First-principles data

We ran r²SCAN on CaPd<sub>4</sub>As<sub>2</sub> (space group P4<sub>2</sub>/mnm, No. 136) and found that its r2SCAN electron-phonon resistivity at room temperature in the lowest-resistivity direction, including any SOC correction is 32.69 μΩ cm.
We ran r²SCAN on Ti<sub>2</sub>MoGeC (space group Cmcm, No. 63) (spin-orbit: if heavy) and found that its r2SCAN electron-phonon resistivity at room temperature in the lowest-resistivity direction, including any SOC correction is 40.28 μΩ cm, its ρ<sub>max</sub>/ρ<sub>min</sub> over directions (r2SCAN, SOC-corrected where applicable) is 2.10, its phonon contribution to the resistivity at 77 K from Ziman's formula with the r2SCAN functional and any spin-orbit coupling (SOC) correction is 5.87 μΩ cm, its phonon-limited TCR at room temperature (r2SCAN, including any SOC correction) is 0.404 % per K, its τ<sub>Drude</sub> (300 K, r2SCAN, SOC-corrected where applicable) is 11.5 fs and its Drude plasma energy at the r2SCAN level, with any correction for the spin-orbit interaction is 2.87 eV.
When Cu3BS4 (space group I-42m) (spin-orbit: if heavy) is calculated with r²SCAN, the r2SCAN electron-phonon resistivity at room temperature in the lowest-resistivity direction, including any SOC correction is 26.44 μΩ cm, the ρ<sub>max</sub>/ρ<sub>min</sub> over directions (r2SCAN, SOC-corrected where applicable) is 1.33, the phonon-limited electrical resistivity at 77 K from the Ziman formula is 4.17 μΩ cm, the phonon-limited TCR at room temperature (r2SCAN, including any SOC correction) is 0.400 % per K, the τ<sub>Drude</sub> (300 K, r2SCAN, SOC-corrected where applicable) is 17.6 fs and the Drude plasma energy at the r2SCAN level, with any correction for the spin-orbit interaction is 2.96 eV.
When Sc<sub>3</sub>BeB<sub>5</sub> (space group P-62m, No. 189) (spin-orbit: if heavy) is calculated with r²SCAN, the r2SCAN electron-phonon resistivity at room temperature in the lowest-resistivity direction, including any SOC correction is 12.63 μΩ cm, the ρ<sub>max</sub>/ρ<sub>min</sub> over directions (r2SCAN, SOC-corrected where applicable) is 1.15, the phonon contribution to the resistivity at 77 K from Ziman's formula with the r2SCAN functional and any spin-orbit coupling (SOC) correction is 0.47 μΩ cm, the phonon-limited (1/ρ)(dρ/dT) at room temperature is 0.534 % per K, the τ<sub>Drude</sub> (300 K, r2SCAN, SOC-corrected where applicable) is 16.6 fs and the Drude plasma energy at the r2SCAN level, with any correction for the spin-orbit interaction is 4.61 eV.
When Li<sub>5</sub>Be<sub>2</sub>Si<sub>2</sub> (space group P-3m1, No. 164) (spin-orbit: if heavy) is calculated with r²SCAN, the r2SCAN electron-phonon resistivity at room temperature in the lowest-resistivity direction, including any SOC correction is 25.19 μΩ cm, the ρ<sub>max</sub>/ρ<sub>min</sub> over directions (r2SCAN, SOC-corrected where applicable) is 1.24, the phonon-limited electrical resistivity at 77 K from the Ziman formula is 2.88 μΩ cm, the phonon-limited TCR at room temperature (r2SCAN, including any SOC correction) is 0.408 % per K, the τ<sub>Drude</sub> (300 K, r2SCAN, SOC-corrected where applicable) is 12.9 fs and the Drude plasma energy at the r2SCAN level, with any correction for the spin-orbit interaction is 3.75 eV.
When ScTi<sub>4</sub>N<sub>5</sub> (space group Immm, No. 71) is calculated with r²SCAN, the r2SCAN electron-phonon resistivity at room temperature in the lowest-resistivity direction, including any SOC correction is 21.67 μΩ cm.
When Sc7B8O3 (space group P-6m2) is calculated with r²SCAN, the r2SCAN electron-phonon resistivity at room temperature in the lowest-resistivity direction, including any SOC correction is 18.36 μΩ cm.
When Sc2Nb2AlC3 (space group P63/mmc) (spin-orbit: if heavy) is calculated with r²SCAN, the r2SCAN electron-phonon resistivity at room temperature in the lowest-resistivity direction, including any SOC correction is 35.30 μΩ cm, the ρ<sub>max</sub>/ρ<sub>min</sub> over directions (r2SCAN, SOC-corrected where applicable) is 4.04, the phonon contribution to the resistivity at 77 K from Ziman's formula with the r2SCAN functional and any spin-orbit coupling (SOC) correction is 8.50 μΩ cm, the phonon-limited TCR at room temperature (r2SCAN, including any SOC correction) is 0.368 % per K, the τ<sub>Drude</sub> (300 K, r2SCAN, SOC-corrected where applicable) is 7.1 fs and the Drude plasma energy at the r2SCAN level, with any correction for the spin-orbit interaction is 3.81 eV.
When Co<sub>2</sub>NiGaGe<sub>2</sub> (space group Cmmm, No. 65) (spin-orbit: if heavy) is calculated with r²SCAN, the r2SCAN electron-phonon resistivity at room temperature in the lowest-resistivity direction, including any SOC correction is 2.92 μΩ cm, the ρ<sub>max</sub>/ρ<sub>min</sub> over directions (r2SCAN, SOC-corrected where applicable) is 17.11, the phonon contribution to the resistivity at 77 K from Ziman's formula with the r2SCAN functional and any spin-orbit coupling (SOC) correction is 1.12 μΩ cm, the phonon-limited TCR at room temperature (r2SCAN, including any SOC correction) is 0.368 % per K, the τ<sub>Drude</sub> (300 K, r2SCAN, SOC-corrected where applicable) is 24.1 fs and the Drude plasma energy at the r2SCAN level, with any correction for the spin-orbit interaction is 5.12 eV.
We ran r²SCAN on V<sub>5</sub>Si<sub>3</sub>B (space group P6<sub>3</sub>/mcm, No. 193) and found that its r2SCAN electron-phonon resistivity at room temperature in the lowest-resistivity direction, including any SOC correction is 33.96 μΩ cm.
We ran r²SCAN on YSc<sub>3</sub>B<sub>8</sub> (space group P6/mmm, No. 191) (spin-orbit: if heavy) and found that its r2SCAN electron-phonon resistivity at room temperature in the lowest-resistivity direction, including any SOC correction is 10.06 μΩ cm, its ρ<sub>max</sub>/ρ<sub>min</sub> over directions (r2SCAN, SOC-corrected where applicable) is 1.30, its phonon-limited electrical resistivity at 77 K from the Ziman formula is 0.45 μΩ cm, its phonon-limited TCR at room temperature (r2SCAN, including any SOC correction) is 0.527 % per K, its τ<sub>Drude</sub> (300 K, r2SCAN, SOC-corrected where applicable) is 16.4 fs and its Drude plasma energy at the r2SCAN level, with any correction for the spin-orbit interaction is 5.23 eV.
When Ni<sub>4</sub>GeSi<sub>3</sub> (space group Pm, No. 6) (spin-orbit: if heavy) is calculated with r²SCAN, the r2SCAN electron-phonon resistivity at room temperature in the lowest-resistivity direction, including any SOC correction is 9.35 μΩ cm, the ρ<sub>max</sub>/ρ<sub>min</sub> over directions (r2SCAN, SOC-corrected where applicable) is 1.10, the phonon contribution to the resistivity at 77 K from Ziman's formula with the r2SCAN functional and any spin-orbit coupling (SOC) correction is 1.18 μΩ cm, the phonon-limited TCR at room temperature (r2SCAN, including any SOC correction) is 0.384 % per K, the τ<sub>Drude</sub> (300 K, r2SCAN, SOC-corrected where applicable) is 17.6 fs and the Drude plasma energy at the r2SCAN level, with any correction for the spin-orbit interaction is 5.34 eV.
We ran r²SCAN on YCu<sub>2</sub>Ge<sub>2</sub> (space group I4/mmm, No. 139) (spin-orbit: if heavy) and found that its r2SCAN electron-phonon resistivity at room temperature in the lowest-resistivity direction, including any SOC correction is 13.46 μΩ cm, its ρ<sub>max</sub>/ρ<sub>min</sub> over directions (r2SCAN, SOC-corrected where applicable) is 1.15, its phonon contribution to the resistivity at 77 K from Ziman's formula with the r2SCAN functional and any spin-orbit coupling (SOC) correction is 2.37 μΩ cm, its phonon-limited TCR at room temperature (r2SCAN, including any SOC correction) is 0.358 % per K, its τ<sub>Drude</sub> (300 K, r2SCAN, SOC-corrected where applicable) is 15.3 fs and its Drude plasma energy at the r2SCAN level, with any correction for the spin-orbit interaction is 4.76 eV.
We ran r²SCAN on beta-Nb2C (space group P-31m) and found that its r2SCAN electron-phonon resistivity at room temperature in the lowest-resistivity direction, including any SOC correction is 30.50 μΩ cm.
We ran r²SCAN on ZrNb<sub>2</sub>Be<sub>2</sub>Ge<sub>2</sub> (space group Immm, No. 71) (spin-orbit: if heavy) and found that its r2SCAN electron-phonon resistivity at room temperature in the lowest-resistivity direction, including any SOC correction is 27.11 μΩ cm, its ρ<sub>max</sub>/ρ<sub>min</sub> over directions (r2SCAN, SOC-corrected where applicable) is 1.00, its phonon contribution to the resistivity at 77 K from Ziman's formula with the r2SCAN functional and any spin-orbit coupling (SOC) correction is 3.43 μΩ cm, its phonon-limited TCR at room temperature (r2SCAN, including any SOC correction) is 0.388 % per K, its τ<sub>Drude</sub> (300 K, r2SCAN, SOC-corrected where applicable) is 20.6 fs and its Drude plasma energy at the r2SCAN level, with any correction for the spin-orbit interaction is 2.96 eV.
We ran r²SCAN on Ba3Ga2Ge2 (space group Immm) and found that its r2SCAN electron-phonon resistivity at room temperature in the lowest-resistivity direction, including any SOC correction is 52.61 μΩ cm.
We ran r²SCAN on ScGeSe (space group P4/nmm, No. 129) (spin-orbit: if heavy) and found that its r2SCAN electron-phonon resistivity at room temperature in the lowest-resistivity direction, including any SOC correction is 16.79 μΩ cm, its ρ<sub>max</sub>/ρ<sub>min</sub> over directions (r2SCAN, SOC-corrected where applicable) is 17.07, its phonon contribution to the resistivity at 77 K from Ziman's formula with the r2SCAN functional and any spin-orbit coupling (SOC) correction is 3.88 μΩ cm, its phonon-limited TCR at room temperature (r2SCAN, including any SOC correction) is 0.360 % per K, its τ<sub>Drude</sub> (300 K, r2SCAN, SOC-corrected where applicable) is 6.9 fs and its Drude plasma energy at the r2SCAN level, with any correction for the spin-orbit interaction is 5.39 eV.
We ran r²SCAN on Co3Be17Al4 (space group P-43m) (spin-orbit: if heavy) and found that its r2SCAN electron-phonon resistivity at room temperature in the lowest-resistivity direction, including any SOC correction is 32.59 μΩ cm, its ρ<sub>max</sub>/ρ<sub>min</sub> over directions (r2SCAN, SOC-corrected where applicable) is 1.00, its phonon contribution to the resistivity at 77 K from Ziman's formula with the r2SCAN functional and any spin-orbit coupling (SOC) correction is 1.61 μΩ cm, its phonon-limited (1/ρ)(dρ/dT) at room temperature is 0.504 % per K, its τ<sub>Drude</sub> (300 K, r2SCAN, SOC-corrected where applicable) is 12.7 fs and its Drude plasma energy at the r2SCAN level, with any correction for the spin-orbit interaction is 3.43 eV.
When Sc<sub>4</sub>MgB<sub>4</sub>N<sub>3</sub> (space group P-3m1, No. 164) (spin-orbit: if heavy) is calculated with r²SCAN, the r2SCAN electron-phonon resistivity at room temperature in the lowest-resistivity direction, including any SOC correction is 22.29 μΩ cm, the ρ<sub>max</sub>/ρ<sub>min</sub> over directions (r2SCAN, SOC-corrected where applicable) is 1.72, the phonon contribution to the resistivity at 77 K from Ziman's formula with the r2SCAN functional and any spin-orbit coupling (SOC) correction is 0.80 μΩ cm, the phonon-limited (1/ρ)(dρ/dT) at room temperature is 0.553 % per K, the τ<sub>Drude</sub> (300 K, r2SCAN, SOC-corrected where applicable) is 19.9 fs and the Drude plasma energy at the r2SCAN level, with any correction for the spin-orbit interaction is 3.08 eV.
When Ti<sub>2</sub>CuAl<sub>5</sub> (space group Pmmm, No. 47) (spin-orbit: if heavy) is calculated with r²SCAN, the r2SCAN electron-phonon resistivity at room temperature in the lowest-resistivity direction, including any SOC correction is 6.62 μΩ cm, the ρ<sub>max</sub>/ρ<sub>min</sub> over directions (r2SCAN, SOC-corrected where applicable) is 1.73, the phonon contribution to the resistivity at 77 K from Ziman's formula with the r2SCAN functional and any spin-orbit coupling (SOC) correction is 0.68 μΩ cm, the phonon-limited TCR at room temperature (r2SCAN, including any SOC correction) is 0.412 % per K, the τ<sub>Drude</sub> (300 K, r2SCAN, SOC-corrected where applicable) is 27.4 fs and the Drude plasma energy at the r2SCAN level, with any correction for the spin-orbit interaction is 4.62 eV.
We ran r²SCAN on YZrPd<sub>6</sub> (space group Fm-3m, No. 225) (spin-orbit: if heavy) and found that its r2SCAN electron-phonon resistivity at room temperature in the lowest-resistivity direction, including any SOC correction is 5.12 μΩ cm, its ρ<sub>max</sub>/ρ<sub>min</sub> over directions (r2SCAN, SOC-corrected where applicable) is 1.00, its phonon contribution to the resistivity at 77 K from Ziman's formula with the r2SCAN functional and any spin-orbit coupling (SOC) correction is 0.80 μΩ cm, its phonon-limited TCR at room temperature (r2SCAN, including any SOC correction) is 0.360 % per K, its Drude relaxation time at room temperature is 56.9 fs and its intraband plasma energy at the r2SCAN level is 4.10 eV.
When ScSi (space group I41/amd) (spin-orbit: if heavy) is calculated with r²SCAN, the r2SCAN electron-phonon resistivity at room temperature in the lowest-resistivity direction, including any SOC correction is 33.72 μΩ cm, the ρ<sub>max</sub>/ρ<sub>min</sub> over directions (r2SCAN, SOC-corrected where applicable) is 1.47, the phonon contribution to the resistivity at 77 K from Ziman's formula with the r2SCAN functional and any spin-orbit coupling (SOC) correction is 3.05 μΩ cm, the phonon-limited TCR at room temperature (r2SCAN, including any SOC correction) is 0.409 % per K, the τ<sub>Drude</sub> (300 K, r2SCAN, SOC-corrected where applicable) is 15.1 fs and the intraband plasma energy at the r2SCAN level is 2.93 eV.
We ran r²SCAN on eta-MgZn2 (space group P63/mmc) and found that its r2SCAN electron-phonon resistivity at room temperature in the lowest-resistivity direction, including any SOC correction is 11.73 μΩ cm.
We ran r²SCAN on rock-salt InAs (space group Fm-3m) and found that its r2SCAN electron-phonon resistivity at room temperature in the lowest-resistivity direction, including any SOC correction is 33.95 μΩ cm.
When CoNi2Si6 (space group Immm) (spin-orbit: if heavy) is calculated with r²SCAN, the r2SCAN electron-phonon resistivity at room temperature in the lowest-resistivity direction, including any SOC correction is 5.82 μΩ cm, the ρ<sub>max</sub>/ρ<sub>min</sub> over directions (r2SCAN, SOC-corrected where applicable) is 1.02, the phonon contribution to the resistivity at 77 K from Ziman's formula with the r2SCAN functional and any spin-orbit coupling (SOC) correction is 0.49 μΩ cm, the phonon-limited TCR at room temperature (r2SCAN, including any SOC correction) is 0.427 % per K, the Drude relaxation time at room temperature is 29.3 fs and the intraband plasma energy at the r2SCAN level is 5.32 eV.
When Ti5VGe12 (space group F222) (spin-orbit: if heavy) is calculated with r²SCAN, the r2SCAN electron-phonon resistivity at room temperature in the lowest-resistivity direction, including any SOC correction is 17.02 μΩ cm, the ρ<sub>max</sub>/ρ<sub>min</sub> over directions (r2SCAN, SOC-corrected where applicable) is 1.15, the phonon contribution to the resistivity at 77 K from Ziman's formula with the r2SCAN functional and any spin-orbit coupling (SOC) correction is 2.16 μΩ cm, the phonon-limited TCR at room temperature (r2SCAN, including any SOC correction) is 0.379 % per K, the τ<sub>Drude</sub> (300 K, r2SCAN, SOC-corrected where applicable) is 16.5 fs and the Drude plasma energy at the r2SCAN level, with any correction for the spin-orbit interaction is 4.08 eV.
We ran r²SCAN on MnGaSi (space group I4/mmm, No. 139) and found that its r2SCAN electron-phonon resistivity at room temperature in the lowest-resistivity direction, including any SOC correction is 27.65 μΩ cm.
When Sc<sub>3</sub>TiB<sub>8</sub> (space group P6/mmm, No. 191) (spin-orbit: if heavy) is calculated with r²SCAN, the r2SCAN electron-phonon resistivity at room temperature in the lowest-resistivity direction, including any SOC correction is 10.44 μΩ cm, the ρ<sub>max</sub>/ρ<sub>min</sub> over directions (r2SCAN, SOC-corrected where applicable) is 1.07, the phonon contribution to the resistivity at 77 K from Ziman's formula with the r2SCAN functional and any spin-orbit coupling (SOC) correction is 0.28 μΩ cm, the phonon-limited (1/ρ)(dρ/dT) at room temperature is 0.568 % per K, the τ<sub>Drude</sub> (300 K, r2SCAN, SOC-corrected where applicable) is 22.9 fs and the Drude plasma energy at the r2SCAN level, with any correction for the spin-orbit interaction is 4.43 eV.
When Sc<sub>2</sub>MgB<sub>4</sub>N (space group R-3m, No. 166) (spin-orbit: if heavy) is calculated with r²SCAN, the r2SCAN electron-phonon resistivity at room temperature in the lowest-resistivity direction, including any SOC correction is 13.54 μΩ cm, the ρ<sub>max</sub>/ρ<sub>min</sub> over directions (r2SCAN, SOC-corrected where applicable) is 2.15, the phonon contribution to the resistivity at 77 K from Ziman's formula with the r2SCAN functional and any spin-orbit coupling (SOC) correction is 0.50 μΩ cm, the phonon-limited (1/ρ)(dρ/dT) at room temperature is 0.556 % per K, the τ<sub>Drude</sub> (300 K, r2SCAN, SOC-corrected where applicable) is 23.4 fs and the Drude plasma energy at the r2SCAN level, with any correction for the spin-orbit interaction is 3.56 eV.
When La<sub>4</sub>Zn<sub>2</sub>O (space group I4/mmm, No. 139) is calculated with r²SCAN, the r2SCAN electron-phonon resistivity at room temperature in the lowest-resistivity direction, including any SOC correction is 50.82 μΩ cm.
When MgSc<sub>3</sub>Zr<sub>2</sub>N<sub>6</sub> (space group C2/m, No. 12) (spin-orbit: if heavy) is calculated with r²SCAN, the r2SCAN electron-phonon resistivity at room temperature in the lowest-resistivity direction, including any SOC correction is 15.36 μΩ cm, the ρ<sub>max</sub>/ρ<sub>min</sub> over directions (r2SCAN, SOC-corrected where applicable) is 1.12, the phonon contribution to the resistivity at 77 K from Ziman's formula with the r2SCAN functional and any spin-orbit coupling (SOC) correction is 0.62 μΩ cm, the phonon-limited (1/ρ)(dρ/dT) at room temperature is 0.517 % per K, the τ<sub>Drude</sub> (300 K, r2SCAN, SOC-corrected where applicable) is 17.8 fs and the Drude plasma energy at the r2SCAN level, with any correction for the spin-orbit interaction is 4.08 eV.
We ran r²SCAN on La<sub>2</sub>Zn<sub>5</sub>Si<sub>3</sub> (space group P4mm, No. 99) (spin-orbit: if heavy) and found that its r2SCAN electron-phonon resistivity at room temperature in the lowest-resistivity direction, including any SOC correction is 26.79 μΩ cm, its ρ<sub>max</sub>/ρ<sub>min</sub> over directions (r2SCAN, SOC-corrected where applicable) is 1.63, its phonon contribution to the resistivity at 77 K from Ziman's formula with the r2SCAN functional and any spin-orbit coupling (SOC) correction is 5.12 μΩ cm, its phonon-limited TCR at room temperature (r2SCAN, including any SOC correction) is 0.363 % per K, its τ<sub>Drude</sub> (300 K, r2SCAN, SOC-corrected where applicable) is 18.1 fs and its Drude plasma energy at the r2SCAN level, with any correction for the spin-orbit interaction is 2.96 eV.